Computed values

Calculations on a bilayer of H-MoSTe (Te-Mo-S from the bottom) on H-MoSTe (S-Mo-Te from the bottom) in AbA AcA stacking (atomic planes listed from the bottom, A/B/C for anions and a/b/c for cations) with HSE06-D3(BJ) on r2SCAN+rVV10 geometries (remark: not checked against measurements; sensitive to the layer spacing, which this method didn't relax) yield an energy relative to AbA BaB stacking of 163.56 meV per unit cell.